Simulation summary

Ga3Te4I in C2
functional: r2SCAN+rVV10
ΔHf: -0.38 eV per atom

VSnMnO6 in P42nm
functional: r2SCAN+U+rVV10
ΔHf: -2.08 eV per atom

ZrMgAs2Se6 in P21/c
functional: r2SCAN+rVV10
ΔHf: -0.77 eV per atom

NiAg4Te4 in P-1
functional: r2SCAN+rVV10
ΔHf: -0.09 eV per atom

Nb5Sr2O9 in P4/mmm
functional: r²SCAN
ΔHf: -2.79 eV per atom

Mg3O5Se in Pnma
functional: r2SCAN+rVV10
ΔHf: -2.28 eV per atom

CrY6Ge in P21/m
functional: r²SCAN
ΔHf: -0.21 eV per atom

Au3MoP2 in Cm
functional: r2SCAN+rVV10
ΔHf: -0.25 eV per atom

InNiCu2 in P3m1
functional: r²SCAN
ΔHf: -0.09 eV per atom

Pd2NiF6 in P21
functional: r2SCAN+U
ΔHf: -1.71 eV per atom

TiCoGe in Pnma
functional: r²SCAN
ΔHf: -0.57 eV per atom

Ga3S7 in Cc
functional: r2SCAN+rVV10
ΔHf: -0.54 eV per atom

Ni5B3 in Pnma
functional: r²SCAN
ΔHf: -0.21 eV per atom

Ti2O3 in C2/m
functional: r2SCAN+U
ΔHf: -3.14 eV per atom
measured: Ti2O3 (β, R-3c): formation enthalpy -1520.9 kJ/mol (298 K)

CrB5 in P-6m2
functional: r²SCAN
ΔHf: -0.14 eV per atom

HfNiYN3 in C2/m, no spin
functional: r²SCAN
ΔHf: -1.35 eV per atom

OsTlO3 in R-3
functional: r²SCAN
ΔHf: -1.04 eV per atom

AlC in P42/mnm
functional: r2SCAN+rVV10
ΔHf: 0.13 eV per atom

Sr6O14 in P-1
functional: r²SCAN
ΔHf: -1.83 eV per atom

HgLi2S2 in I4/mmm
functional: r2SCANh
ΔHf: -1.00 eV per atom

Zn4BeY in P-6m2
functional: r²SCAN
ΔHf: -0.28 eV per atom

Co2Hf2NbN5 in P21/m
functional: r²SCAN
ΔHf: -1.08 eV per atom

La2Ca3N4 in Cm
functional: r²SCAN
ΔHf: -1.15 eV per atom

InMgSiN3 in C2221
functional: r²SCAN
ΔHf: -0.87 eV per atom

BiAtO2 in R-3m
functional: r²SCAN
ΔHf: -0.62 eV per atom

SnBeP2 in I-42d
functional: r²SCAN
ΔHf: -0.30 eV per atom

Ga3Li3Ge2Si in P-4m2
functional: r²SCAN
ΔHf: -0.30 eV per atom

Fe14B3F51 in R3
functional: r2SCAN+U
ΔHf: -2.67 eV per atom

CuInO3 in Pnma
functional: r2SCAN+U
ΔHf: -1.19 eV per atom

Ni3Ca6NaO12 in C2
functional: r2SCAN+U
ΔHf: -2.28 eV per atom

Hg2GeSiAs4 in I-4
functional: r2SCAN+rVV10
ΔHf: -0.01 eV per atom

Sc2ZnGeO6 in P21/c
functional: r2SCAN+U
ΔHf: -2.88 eV per atom